First-principles data

Task: estimate the DFT (PBEsol) result for CdZn2SSe2 (Cm) (+1% [100] uniaxial strain, lateral dimensions fixed).
Answer: E_strain 0.734 meV per atom and stress along the uniaxial loading direction (positive for tension) 0.988 GPa

Task: estimate the AM05 result for wurtzite InSb (P63mc) (-2% biaxial strain in the (0001) plane).
Answer: E_strain 8.239 meV per atom and average in-plane stress (tensile positive) -1.921 GPa

Q: What does DFT-LDA give for In3GaSe4 (I-42m) (+0.5% (001) biaxial strain)?
A: The E_strain is 0.241 meV per atom and the average in-plane stress (tensile positive) is 0.311 GPa.

Task: estimate the DFT (PBEsol) result for GaPN2O (Cm) (+1.5% biaxial strain in the (001) plane).
Answer: E_strain 5.146 meV per atom and average in-plane stress (tensile positive) 4.812 GPa

Q: What does PET-OMAD-S (machine-learned potential) give for In2Ga2N3As (Pm) (uniaxial strain ε = +1.5% along [100])?
A: The E_strain is 1.882 meV per atom and the stress along the uniaxial loading direction (positive for tension) is 2.559 GPa.

Q: What does DFT (PBE) give for B2AsSb (P-4m2) (+1% (001) biaxial strain)?
A: The E_strain is 2.147 meV per atom and the average in-plane stress (tensile positive) is 2.324 GPa.

Task: estimate the GFN1-xTB (tight binding) result for zinc-blende SiGe ((001) biaxial strain, ε∥ = -2.25%, ε⊥ = 0).
Answer: E_strain 13.60 meV per atom and average in-plane stress (tensile positive) -4.420 GPa

Task: estimate the revPBE result for a nanosheet of WTe2 (ε_biax = +3% in plane).
Answer: E_strain 18.54 meV per atom and mean in-plane 2D stress (positive = tensile) 2.692 N/m

Task: estimate the DFT-LDA result for CdZnO2 (P3m1) ((0001) biaxial strain, ε∥ = -2.25%, ε⊥ = 0).
Answer: E_strain 11.44 meV per atom and average in-plane stress (tensile positive) -6.349 GPa

Task: estimate the DFT (PBEsol) result for Nb3VC2 (P3m1) (applied [1-100]–[11-20] shear of +4.5%).
Answer: E_strain 11.35 meV per atom and shear stress σs 6.158 GPa

Task: estimate the MACE-MPA-0 (machine-learned potential) result for MgZnO2 (R-3m) (uniaxial strain ε = +3% along [0001]).
Answer: E_strain 7.072 meV per atom and stress along the uniaxial loading direction (positive for tension) 7.655 GPa

Task: estimate the r2SCAN meta-GGA result for CaZrO3 (Cm) (-1.6% (010) biaxial strain).
Answer: E_strain 4.296 meV per atom and average in-plane stress (tensile positive) -3.449 GPa

Task: estimate the SevenNet-0 (machine-learned potential) result for NaCuO (I4/mmm) (-3.6% (001) biaxial strain).
Answer: E_strain 15.71 meV per atom and average in-plane stress (tensile positive) -4.833 GPa

Task: estimate the CHGNet 0.3.0 (machine-learned potential) result for Ba4FeNiO8 (Pc) (+1.5% (001) biaxial strain).
Answer: E_strain 1.702 meV per atom and average in-plane stress (tensile positive) 1.030 GPa

Q: What does PET-OMAD-S+D3(BJ) (machine-learned potential) give for KRbY2Cd2As4 (Cm) (+1.5% (001) biaxial strain)?
A: The E_strain is 2.866 meV per atom and the average in-plane stress (tensile positive) is 1.161 GPa.

Q: What does GFN1-xTB (tight binding) give for C (R-3m) (uniaxial strain ε = +1% along [11-20])?
A: The E_strain is 2.814 meV per atom and the stress along the uniaxial loading direction (positive for tension) is 10.42 GPa.